Simulation summary

When ordered In₀.₅Ga₀.₅Se in P3̄m1 is calculated with PET-OMAD-S+D3(BJ) (machine-learned potential), the E_form is -0.45 eV/atom. We ran LDA on ordered TaReS₂.₅Te₁.₅ in Cm (remark: doubtful: it includes the strain energy of another functional's geometry) and found that its E_form is -0.69 eV/atom. We ran PBEsol on NiAs-type MoN in P6₃/mmc and found that its E_form is -0.61 eV/atom. In the lab, MoN (phase not stated) shows a formation enthalpy of -70 kJ/mol. We ran rVV10 on tetragonal PbSnF₄ and found that its E_form is -2.45 eV/atom. When Cd1 Fe1 Se1 Te1 in R3m is calculated with PBEsol (remark: not the ground state), the E_form is -0.02 eV/atom. We ran r2SCAN on MgB2SnO6 in R-3 and found that its E_form is -2.55 eV/atom. We ran PET-OMAD-S (machine-learned potential) on Cd3 P1 Sb1 in Cmme and found that its E_form is 0.14 eV/atom. When InGaSe3 in R3c is calculated with PBEsol (remark: doubtful: it includes the strain energy of another functional's geometry), the E_form is -0.42 eV/atom. When Al8 Mo1 Ti3 in Imm2 is calculated with PBEsol, the E_form is -0.37 eV/atom. We ran PBEsol on La3 Lu1 O6 in P3m1 and found that its E_form is -3.50 eV/atom. We ran PBE on Br10 K3 Mo2 O1 in I4/mmm and found that its E_form is -1.27 eV/atom. When Al2 Hf1 O6 Zn1 in P3̄m1 is calculated with PBE+D3(BJ), the E_form is -2.69 eV/atom.